clean W(110) surface, recoil ejection of W from the surface, kick along the outward normal to the W atom, which has 10 W-W bonds to the surface and is outermost, 0.85 nm² cell at 0 K / r2SCAN+rVV10 on r2SCAN geometries (remark: the same calculation in r2SCAN missed its lab check on differences between elements' cohesive energies; the free atom's calculated spin isn't the real one's) / energy cost of removing a neutral tungsten atom with all atomic positions fixed: 10.52 eV